First-principles data

The etch step (*Ge)(*Si)SiF2 + HF(g) → (*Si)SiF3 + *GeH (HF breaking the Si-Ge back bond; once the site has reacted with 1 F2; Ge in place of one of the site's Si neighbours) on Si(100)-(2×1), with one F on each dimer atom (1.18 nm² cell) was studied in r²SCAN+rVV10, where its zero-point correction to the activation barrier (from the adsorbed state) equals -0.11 eV, its zero-point correction to the transition-state energy (relative to the separated reactants) equals -0.05 eV, its zero-point correction to the adsorption energy before reaction equals 0.06 eV and its zero-point correction to the reaction energy (from the separated reactants to the product) equals 0.03 eV.

The reaction O-HfCl3* + N2H4 → O-HfCl2(NHNH2)* + HCl (co-reactant's ligand exchange; following O-H* + HfCl4 → O-HfCl3* + HCl; the grafted Hf is bonded to one O and one OH of the surface) on α-cristobalite SiO₂(101) surface with a single-silanol density of 4.9 nm⁻² (surface supercell of 1.63 nm²) was studied in r²SCAN+rVV10 (remark: the saddle may be that of another motion), where its zero-point correction to the activation barrier (from the adsorbed state) equals -0.17 eV and its zero-point correction to the transition-state energy (relative to the separated reactants) equals -0.07 eV.